Simulation summary

Cu/Cu(111), single adatom at a B-type step with alternating Cu and Ag edge atoms
functional: transition-state theory on r2SCAN+rVV10
remark: this method missed its lab check on barriers; the adatom is metastable, as it's lower once it enters or rearranges the surface; the added element's arrangement is assumed; the prefactor is assumed, and may be tenfold off; only a scale, as the barrier is under 3 kT
exchange rate per path for step descent at 250 °C: 1.9e+11 s⁻¹
exchange rate per path for step descent at 400 °C: 3.2e+11 s⁻¹

lone rhodium adatom at an A step on Rh(111) whose edge has indium in every second site
functional: transition-state theory on RPBE with PBEsol's prefactor
remark: the same calculation in r2SCAN+rVV10 missed its lab check on barriers; the added element's arrangement is assumed; the prefactor is assumed, and may be tenfold off
exchange rate per path for step descent at 25 °C: 9.5e+08 s⁻¹
exchange rate per path for step descent at 100 °C: 4.5e+09 s⁻¹
exchange rate per path for step descent at 250 °C: 2.7e+10 s⁻¹
exchange rate per path for step descent at 400 °C: 7.1e+10 s⁻¹